Calculated properties

crystal, system, theory, remark, Bader charge of O (ground state) [e], "Bader charge of O (with the core hole, counting its charge) [e]", adsorbate's gain of Bader electrons with the core hole (which overstates the charge transfer)
bare Ir(111) surface, "O atom (bonded to C and Al, and to Ir of the surface) of intact adsorbed AlMe2(OiPr), coverage 0.98 × 10¹⁴ cm⁻²", r2SCAN on r2SCAN+rVV10 geometries, "partly dissociated, with a bond stretched by over 18%", -1.27, -0.79, 0.50